Simulation summary

* trigonal LaRuSbO6 in P312, (11-20) face, 10.5 Å film: HSE06 hybrid DFT (remark: doubtful: the cells may be in different spin or electronic states, so their differences needn't come from the stated change) specific surface energy 1.33 J m⁻²
* hexagonal NbS2 in P-6m2, two-dimensional structure, 2 layers: HSEsol N(E) within ~0.2 eV of EF 0.743 states/eV per atom
* La3NiCu3 in C2/m: SOGGA (remark: doubtful: it includes the strain energy of another functional's geometry) formation energy from the elements -0.13 eV/atom
* monoclinic WSn3S5Se3 in Cm, neutral antisite tungsten on the selenium sublattice (site 2 of 3), 24-atom cell: r2SCAN+SOC N(E) within ~0.4 eV of EF 0.430 states/eV per atom
* Zr6Si2O15F in Cm, far pair: DFT (PBEsol) (remark: doubtful: the reference from which the result counts may be unsound) pair interaction energy E_int (negative values indicate attraction) -0.909 eV
* orthorhombic Ca2LaIr in Pnma, (001) face, 9.8 Å film: HSE12s workfunction 2.68 eV
* rhombohedral Ca4Sn3GeN8 in R-3m, antimony dopant on a tin site, 1 in 6: PET-OMat-S (machine-learned potential) substitution energy E_sub 1.07 eV
* monoclinic Cu5Ge in C2/m, (100) face, 11.4 Å film: DFT-LDA workfunction 4.61 eV
* tetragonal Cr4Ga in I4/m, (101) face, 7.9 Å film: HSE06 hybrid DFT (remark: doubtful: it includes the strain energy of another functional's geometry) specific surface energy 3.03 J m⁻²
* hexagonal SrIn5 in P6/mmm, (10-10) face, 17.9 Å film: r2SCAN meta-GGA specific surface energy 0.62 J m⁻²
* cubic CaFe4Sb12 in Im-3, silicon dopant on an antimony site, 1 in 24: DFT (PBEsol) N(E) within ~0.4 eV of EF 0.712 states/eV per atom, spin polarization near EF -46.31 %, net magnetic moment of the simulation cell (spin only) 4.777 Bohr magnetons, largest local spin magnetic moment μ_spin 0.687 Bohr magnetons
* D1a WNi4, (101) face, 6.0 Å film: DFT (PBEsol) theoretical bandgap 0.00 eV
* orthorhombic Ag2TeS in Cmc21, (100) face, 4.4 Å film: SG4 ionisation energy 4.80 eV
* AgZn2AlSe4 in I-42m: r2SCAN meta-GGA harmonic mean of the directional hole effective masses 0.400 mₑ
* tetragonal IrPt in P4/nmm, (100) face, 9.6 Å film: r2SCAN meta-GGA mean nearest-neighbour (NN) spacing 2.631 Å, slab thickness between the outermost nuclei 7.956 Å, shortest interatomic distance 2.575 Å
* tetragonal CaAgZnSi2 in I-4m2, neutral antisite silicon on the zinc sublattice, 25-atom cell: r2SCAN meta-GGA N(E) within ~0.4 eV of EF 0.197 states/eV per atom